First-principles data

Calculations on I substituting for Te (I_Te) in rock-salt SnTe (1 in 16) with HSE06 (remark: doubtful: it includes the strain energy of another functional's geometry) yield a substitution energy of 0.6 eV.

Calculations on the (110) surface of Ta-Nb-Mn compound TaNb4Mn5 in P4/mmm (8.6 Å film) with HSE06 yield a magnetic moment of 0.7 μB/atom.

Calculations on a neutral C interstitial in CsAgCl3 in I4/mmm (40-atom cell, from the pure elements) with r2SCAN+SOC (remark: doubtful: it includes the strain energy of another functional's geometry) yield a formation energy of 3.3 eV.

With r²SCAN, we obtain for a neutral Cu vacancy (V_Cu) in potassium copper telluride (KCuTe) in P63/mmc (24-atom cell) (remark: doubtful) a net spin moment of the cell of 0.173 μB and a largest spin moment on one atom of 0.020 μB.